We ran transition-state theory on HSE06-D3(BJ)//r2SCAN+rVV10 (no better than guessing on published processes) on the initial uptake of bis(ethylbenzene)molybdenum with no inhibitor on (100)-oriented Si substrate (2×1, every dimer atom bonded to one H) relative to an amorphous SiO2 substrate (4.1 OH/nm²) (10 Pa precursor partial pressure) (remark: r2SCAN+rVV10 missed its lab check on sticking probabilities; first steps on ideal surfaces, not a film's selectivity; one patch of a glass that a learned potential made; the limits are for a further step that takes 1 s or no time; the slab has a lower form; this approach missed its lab check on selectivity; uptake on H-terminated Si is rough; uptake on SiO2 is rough) and found that its lower bound on log10 of the uptake rate on hydrogen-terminated silicon relative to SiO2 at 150 °C is -12.7, its lower bound on log10 of the uptake rate on hydrogen-terminated silicon relative to SiO2 at 250 °C is -12.8, its lower bound on log10 of the uptake rate on hydrogen-terminated silicon relative to SiO2 at 350 °C is -11.0, its upper limit of log10 selectivity (ratio of uptake rates) for H-terminated Si over SiO2 at 150 °C is -5.3, its upper limit of log10 selectivity (ratio of uptake rates) for H-terminated Si over SiO2 at 250 °C is -1.6 and its upper limit of log10 selectivity (ratio of uptake rates) for H-terminated Si over SiO2 at 350 °C is 0.9.